DFT results

Compound	Space group	System	Theory	Result
NbN (niobium mononitride)	R3m	-	optB88-vdW	N(E) within ~0.2 eV of EF 0.472 states/eV per atom; average Fermi velocity 3.182 10⁵ m/s
rock salt zirconium mononitride	Fm-3m	-0.8% biaxial strain in the (111) plane	LAK	N(E) within ~0.2 eV of EF 0.330 states/eV per atom; average Fermi velocity 10.20 10⁵ m/s; energy relative to the unstrained structure 2.180 meV atom⁻¹; average in-plane stress (tensile positive) -3.434 GPa
AgSb	Amm2	-	DFT-PBEsol	N(E) within ~0.2 eV of EF 0.501 states/eV per atom
FeB-type manganese monoboride	-	-2% biaxial strain in the (100) plane	DFT-HSE06	N(E) within ~0.2 eV of EF 0.261 states/eV per atom; spin polarization near the Fermi level -13.72 %; maximum local spin moment 3.241 μB
ZrNbSn	I4/mmm	-	DFT-PBEsol	N(E) within ~0.2 eV of EF 0.562 states/eV per atom; isotropic shear modulus μ (Hill approximation) 44.85 GPa; isotropic Young's modulus in the Voigt–Reuss–Hill (VRH) scheme 121.2 GPa; c11 160.9 GPa; c12 141.2 GPa; c13 95.52 GPa
MoZn2	R-3m	on the lattice of MoPd2	BEEF-vdW	N(E) within ~0.2 eV of EF 0.569 states/eV per atom; average Fermi velocity 4.741 10⁵ m/s
NbMoS3Se	P3m1	-	DFT (LDA)	N(E) within ~0.2 eV of EF 0.457 states/eV per atom
TiZrSnC	P63mc	on the lattice of ScZrSnC	TPSS	N(E) within ~0.2 eV of EF 0.501 states/eV per atom